In6N2PAs3 (P1), neutral P-on-As antisite (site 2 of 3), 24-atom cell, from the pure elements by PBEsol+D3(BJ) (remark: doubtful: it includes the strain energy of another functional's geometry) -> formation energy E_f 0.0 eV
Y2Ir3Ga (R-3m), neutral Ga vacancy, 24-atom cell, from the pure elements by r2SCAN+D3(BJ)-ATM -> formation energy E_f 3.1 eV
Y6GaTe5 (C2/m, No. 12), (010) surface plane, film 19.2 angstroms in thickness by r2SCAN+D3(BJ)-ATM -> theoretical bandgap energy 0.0 eV
B8N3P4As (Pmm2, No. 25), B-site Al (AlB) (site 1 of 6), on 1 of 32 sublattice sites by PET-OMat-S (machine-learned potential) -> substitution energy E_sub -0.1 eV
Hf4GaSnN2 (P-6m2, No. 187), Hf-site Zr (ZrHf) (site 2 of 2), on 1 of 16 sublattice sites by rev-vdW-DF2 (remark: doubtful) -> N(E) within ~0.4 eV of E_F 0.359 states/eV per atom
Pt2Cu3 (P42/m, No. 84), (001) surface plane, film 7.6 angstroms in thickness by DFT-PBEsol -> WF 5.3 eV
Mg14YSc (P4/mmm, No. 123), Mg-site In (InMg) (next to 8 Mg), doped with 7.14% indium by DFT-PBEsol -> N(E) within ~0.4 eV of E_F 0.511 states/eV per atom
SbSeCl (R-3m, No. 166), isolated sheet, 1-layer by DFT (LDA) (remark: doubtful) -> E_vac − E_VBM 6.8 eV
ordered W0.5Mo0.5 (P4/nmm, No. 129) by r2SCAN+SOC -> volume 16 Å³ per atom
LiSrP (P4/nmm), neutral Sr vacancy, 24-atom cell by MS-PBEl (remark: doubtful: the moment doesn't fit the electron count, so bands are partly filled on this k-mesh) -> total spin moment per cell 0.887 μ_B, maximum atom-resolved spin moment 0.150 μ_B
Mn5Si3-type Y5Si3, Si-site Be (BeSi), on 1 of 18 sublattice sites by DFT-PBEsol -> substitution energy E_sub 2.6 eV
PbSiGe3O9 (P-6c2, No. 188) by BEEF-vdW (remark: doubtful: it includes the strain energy of another functional's geometry) -> mixing energy relative to PbSi4O9 and PbGe4O9 in the P-6c2 structure 40.35 meV atom⁻¹